| compound | functional | result |
|---|---|---|
| bilayer with BiOCl on top of MoSe2 | HSE06 with r2SCAN's spin-orbit shift | calculated energy gap of MoSe2 1.79 eV; calculated energy gap of BiOCl 3.51 eV |
| CaI2 on SnSe2 | HSE06 with r2SCAN's spin-orbit shift | calculated energy gap of SnSe2 1.45 eV; calculated energy gap of CaI2 4.65 eV |